Simulation summary

Calculations on SiNH₆F [#160] (at p = 1 GPa) with r2SCAN+D3(BJ) yield a strong optical absorption onset E_onset at 10 μm⁻¹ of 7.111 eV, a power reflection coefficient at 589 nm of 5.225 %, an index of refraction n for 589 nm light of 1.593, an extinction coefficient κ (λ = 589 nm) of 0.000, an index of refraction n for 193 nm light of 1.922 and an extinction coefficient κ (λ = 193 nm) of 0.022.

With DFT-LDA, we obtain for Sn₂BAs [#63] (remark: doubtful: it includes the strain energy of another functional's geometry) an E_form of 0.32 eV/atom.